Simulation summary

At the TASK level, interstitial H near the interface of GeO2 on Ge(001) (2.5 Å into the Ge from interface 2, bonded to 1 O at charge +1, bonded to 1 Ge at charge -1) (remark: one site in one model; one charge is only metastable; includes a wider rearrangement of the stack; the same calculation in HSE06 missed its lab check) shows an E(0/-1) − EV, with EV of Ge of -0.01 eV. At the TASK level, oxygen vacancy near the HfO2/Ge(001) interface (0.4 Å into the amorphous HfO2 from interface 1, the upper (001) face of Ge against HfO2, at a site bonded to 2 Ge + 1 Hf) (remark: one site in one model; one charge is only metastable; a nearby site is lower; a lower state of another sort isn't counted; includes a wider rearrangement of the stack; a lower structure may be missing; a broken-symmetry spin state; the same calculation in HSE06 missed its lab check) shows an E(+2/0) − EV, with EV of Ge of -0.40 eV.